Calculated properties

formula; symmetry; system; method; remark; result
rutile GeO2; P42/mnm; +2% uniaxial strain along [110]; r2SCAN; -; "energy relative to the unstrained structure 4.965 meV atom⁻¹; applied uniaxial stress (σ > 0 for tension) 8.319 GPa"
TaIrSi; F-43m; -2.25% biaxial strain in the (001) plane, other dimensions held; PET-MAD-S 1.6 (machine-learned potential); -; "energy relative to the unstrained structure 26.90 meV atom⁻¹; average in-plane stress (σ_xx + σ_yy)/2 (tensile > 0) -11.51 GPa"
AgIn2PSe2; I-4m2, tetragonal; -0.5% (001) biaxial strain; PBEsol; -; "energy relative to the unstrained structure 0.238 meV atom⁻¹; average in-plane stress (σ_xx + σ_yy)/2 (tensile > 0) -0.287 GPa"
stannite copper cadmium germanium selenide; -; -1.2% (001) biaxial strain; PBEsol; -; "energy relative to the unstrained structure 1.428 meV atom⁻¹; average in-plane stress (σ_xx + σ_yy)/2 (tensile > 0) -0.856 GPa"
Sc2ZrIn; P4/mmm, tetragonal; -2% (001) biaxial strain; PET-OMAD-S (machine-learned potential); doubtful: it relaxed to a cell whose proportions differ from the given one's by over 8%; "energy relative to the unstrained structure 1.616 meV atom⁻¹; average in-plane stress (σ_xx + σ_yy)/2 (tensile > 0) -0.727 GPa"
B2 MnPd; Pm-3m; -2% biaxial strain in the (110) plane; PET-OMat-S (machine-learned potential); not the ground state; "energy relative to the unstrained structure 8.597 meV atom⁻¹; average in-plane stress (σ_xx + σ_yy)/2 (tensile > 0) -4.722 GPa"
Mg5S4Te; I-4m2; +1.5% biaxial strain in the (001) plane; SevenNet-0 (machine-learned potential); -; "energy relative to the unstrained structure 1.730 meV atom⁻¹; average in-plane stress (σ_xx + σ_yy)/2 (tensile > 0) 0.719 GPa"
chalcostibite copper antimony disulfide; Pnma, orthorhombic; -1.5% (001) biaxial strain; r2SCAN; -; "energy relative to the unstrained structure 3.223 meV atom⁻¹; average in-plane stress (σ_xx + σ_yy)/2 (tensile > 0) -1.673 GPa"
BN; Fmm2; +3% shear strain between [100] and [010]; rVV10; -; "energy relative to the unstrained structure 0.264 meV atom⁻¹; shearing stress 0.307 GPa"
zinc-blende boron phosphide; F-43m, cubic; -3% biaxial strain parallel to (110), zero out-of-plane strain; TM; -; "energy relative to the unstrained structure 31.95 meV atom⁻¹; average in-plane stress (σ_xx + σ_yy)/2 (tensile > 0) -15.62 GPa"
Rb2SrCd2S4; C2/m, monoclinic; -2% (001) biaxial strain; PBEsol; -; "energy relative to the unstrained structure 4.800 meV atom⁻¹; average in-plane stress (σ_xx + σ_yy)/2 (tensile > 0) -1.423 GPa"
Mg4CuGa; I422, tetragonal; -1.5% (100) biaxial strain; LDA; doubtful; energy relative to the unstrained structure 1.903 meV atom⁻¹
BaAg2SiS2Te2; C2, monoclinic; +2.4% biaxial strain parallel to (001), zero out-of-plane strain; SevenNet-l3i5 (machine-learned potential); -; "energy relative to the unstrained structure 5.538 meV atom⁻¹; average in-plane stress (σ_xx + σ_yy)/2 (tensile > 0) 1.258 GPa"
Al2B5N6P; R3m, rhombohedral; +1.5% (0001) biaxial strain; PET-OMat-S (machine-learned potential); -; "energy relative to the unstrained structure 5.920 meV atom⁻¹; average in-plane stress (σ_xx + σ_yy)/2 (tensile > 0) 7.774 GPa"
MgCdSn2P2As2; P1, triclinic; +3% strain along the [100] axis, no transverse cell relaxation; PET-OMat-S (machine-learned potential); -; "energy relative to the unstrained structure 5.342 meV atom⁻¹; applied uniaxial stress (σ > 0 for tension) 2.055 GPa"
Ca3SnSe4; P4/mmm, tetragonal; -2.4% biaxial strain parallel to (001), zero out-of-plane strain; AM05; -; "energy relative to the unstrained structure 14.39 meV atom⁻¹; average in-plane stress (σ_xx + σ_yy)/2 (tensile > 0) -3.929 GPa"
post-perovskite magnesium metasilicate; -; uniaxially strained by +2% along [010]; rigid-ion Morse (force field); -; "energy relative to the unstrained structure 3.679 meV atom⁻¹; applied uniaxial stress (σ > 0 for tension) 6.725 GPa"
cassiterite (tin dioxide); -; uniaxially strained by +1.2% along [001]; PET-OMAD-S (machine-learned potential); -; "energy relative to the unstrained structure 1.524 meV atom⁻¹; applied uniaxial stress (σ > 0 for tension) 3.348 GPa"
InGa2AlSb4; Amm2, orthorhombic; -3% (100) biaxial strain; r2SCAN; -; "energy relative to the unstrained structure 19.04 meV atom⁻¹; average in-plane stress (σ_xx + σ_yy)/2 (tensile > 0) -3.378 GPa"
AgP2; P21/c; +1% biaxial strain in the (100) plane; PET-OMat-S (machine-learned potential); -; "energy relative to the unstrained structure 1.276 meV atom⁻¹; average in-plane stress (σ_xx + σ_yy)/2 (tensile > 0) 1.008 GPa"
Sr2ScO3Cl; P4/nmm, tetragonal; uniaxially strained by -3% along [110]; r2SCAN; -; "energy relative to the unstrained structure 8.206 meV atom⁻¹; applied uniaxial stress (σ > 0 for tension) -5.262 GPa"
SrCaS2; R-3m; +2% biaxial strain in the (10-10) plane; AM05; -; "energy relative to the unstrained structure 6.556 meV atom⁻¹; average in-plane stress (σ_xx + σ_yy)/2 (tensile > 0) 2.059 GPa"
hexagonal gadolinium oxide; -; under +3.38% shear between [1-100] and [0001]; rigid-ion Morse (force field); -; "energy relative to the unstrained structure 3.101 meV atom⁻¹; shearing stress 1.981 GPa"
4H-zinc sulfide; -; uniaxially strained by -1% along [0001]; LDA; -; "energy relative to the unstrained structure 0.936 meV atom⁻¹; applied uniaxial stress (σ > 0 for tension) -1.365 GPa"
Zn3S2Se; R3m, rhombohedral; +4.5% biaxial strain parallel to (0001), zero out-of-plane strain; Stillinger-Weber (force field); -; "energy relative to the unstrained structure 46.98 meV atom⁻¹; average in-plane stress (σ_xx + σ_yy)/2 (tensile > 0) 7.520 GPa"
SnSi3; P-3m1; +4.5% uniaxial strain along [0001], other dimensions held; PET-OMAD-S (machine-learned potential); -; "energy relative to the unstrained structure 20.40 meV atom⁻¹; applied uniaxial stress (σ > 0 for tension) 5.990 GPa"
Ge3Si5; P-4m2, tetragonal; +3.6% (110) biaxial strain; PET-OMat-S (machine-learned potential); -; "energy relative to the unstrained structure 23.14 meV atom⁻¹; average in-plane stress (σ_xx + σ_yy)/2 (tensile > 0) 4.545 GPa"
YSc2AlN4; Cmmm, orthorhombic; +2.4% (010) biaxial strain; PET-OMat-S (machine-learned potential); -; "energy relative to the unstrained structure 11.35 meV atom⁻¹; average in-plane stress (σ_xx + σ_yy)/2 (tensile > 0) 6.112 GPa"
YScGe2O7; C2, monoclinic; -2.4% biaxial strain parallel to (001), zero out-of-plane strain; r²SCAN+D3(BJ)-ATM; -; "energy relative to the unstrained structure 15.36 meV atom⁻¹; average in-plane stress (σ_xx + σ_yy)/2 (tensile > 0) -8.146 GPa"
Ba2ScSbO6; Fm-3m, cubic; +2.25% (001) biaxial strain; PBEsol; -; "energy relative to the unstrained structure 12.54 meV atom⁻¹; average in-plane stress (σ_xx + σ_yy)/2 (tensile > 0) 6.207 GPa"
Mg2Cd2SSe3; P3m1, trigonal; +1% (11-20) biaxial strain; LDA; -; "energy relative to the unstrained structure 1.216 meV atom⁻¹; average in-plane stress (σ_xx + σ_yy)/2 (tensile > 0) 0.756 GPa"
Sn4GeSi3; R3m, rhombohedral; under +4.5% shear between [1-100] and [0001]; PBEsol; -; "energy relative to the unstrained structure 4.285 meV atom⁻¹; shearing stress 1.141 GPa"